Simulation summary

At the a tunnelling model on HSE06 + SOC level, the B-for-Si substitution at plane 4, site 4 (4-fold coordinated by Si) in a-Ti$_{0.50}$Si$_{0.50}$-on-Si contact sample 1 shows a log10 of the specific contact resistivity in Ω·cm² of -8.98.
At the a tunnelling model on r²SCAN (VASP, relaxed, spin orbit: False) level, the In-for-Si substitution at plane 2, site 3 (4-fold coordinated by Si) in a-Ti$_{0.33}$Si$_{0.67}$-on-Si contact sample 4 shows a log10 of the specific contact resistivity in Ω·cm² of -9.31.
According to a tunnelling model on r²SCAN (VASP, relaxed), the P-for-Si substitution at plane 5, site 1 (4-fold coordinated by Si) in a-Ti$_{0.50}$Si$_{0.50}$-on-Si contact sample 10 has a log10 of the specific contact resistivity in Ω·cm² of -9.59.
According to a tunnelling model on r²SCAN (VASP, relaxed, spin orbit: False), Sb in a void on the film side of the a-Ti$_{0.50}$Si$_{0.50}$/Si interface (sample 4, site 1, coordinated by 2 Ti and 8 Si) has a log10 of the specific contact resistivity in Ω·cm² of -9.37.
At the a tunnelling model on r²SCAN (our DFT code, on VASP's structure) level, Si-site As at the junction of amorphous Ti$_{0.50}$Si$_{0.50}$ with Si (sample no. 26, layer 2, site no. 2, local environment: 1 Ti, 4 Si) shows a log10 of the specific contact resistivity in Ω·cm² of -9.39.
At the a tunnelling model on r²SCAN (VASP, relaxed) level, a substitutional selenium impurity at the a-Ti$_{0.33}$(Si,Ge)0.67-on-Si$_{0.5}$Ge$_{0.5}$ contact (sample 4, atomic plane 5, Si site 2, first shell of 3 Ge and 1 Si) shows a log10 of the specific contact resistivity in Ω·cm² of -9.46.
According to a tunnelling model on r²SCAN (VASP, relaxed), Si$_{0.5}$Ge$_{0.5}$ contacted by amorphous Ti$_{0.50}$(Si,Ge)0.50 (wide sample 6) with the Si atom at site 1 of plane 4 (first neighbours: 1 Ge, 3 Si) replaced by Sb has a log10 of the specific contact resistivity in Ω·cm² of -9.26.
According to a tunnelling model on HSE06 + SOC, Ga for Si in plane 5 (site 1, with 4 Si as neighbours) at a contact of amorphous Ti0.50Si0.50 on Si, sample 1 has a log10 of the specific contact resistivity in Ω·cm² of -9.19.
At the a tunnelling model on r²SCAN (our DFT code, unrelaxed) level, the B-doped a-Ti$_{0.33}$(Si,Ge)0.67/Si$_{0.5}$Ge$_{0.5}$ contact (sample 2, dopant on Ge site 3 in plane 1, next to 1 Ti, 2 Ge and 1 Si) shows a log10 of the specific contact resistivity in Ω·cm² of -9.29.